Simulation summary

r²SCAN+rVV10 predicts that the reaction HfCl4 → HfCl3* + Cl* at a full inhibitor layer of acetic acid (bound by AcOH → C2H3O2* + ½ H2; 7.4 per nm²), less one molecule per cell, on bare W(110) surface (supercell area of 1.48 nm²) (remark: the inhibitors move aside, over an unknown barrier) has a transition-state Hf–Cl distance (reacting atoms) of 2.86 Å and a transition-state Cl–W distance (reacting atoms) of 2.47 Å.

r²SCAN+rVV10 predicts that the reaction HfCl4 → HfCl3* + Cl* at a full inhibitor layer of bis(dimethylamino)dimethylsilane (bound by SiMe2(NMe2)2 → SiC6H17N2* + ½ H2; 1.9 per nm²), less one molecule per cell, on bare Ru(0001) surface (supercell area of 1.57 nm²) has a transition-state Hf–Cl distance (reacting atoms) of 3.19 Å, a transition-state Hf–Ru distance (reacting atoms) of 2.85 Å and a transition-state Cl–Ru distance (reacting atoms) of 2.41 Å.